- intermetallic Ag₁₃In₃ [Amm2], Hg atom occupying an In lattice site (Hg_In) (next to 11 Ag and 1 In), 1/6 substitution: r²SCAN (remark: doubtful) electronic DOS in a window of about ±0.4 eV centered on the Fermi energy 0.251 states/eV per atom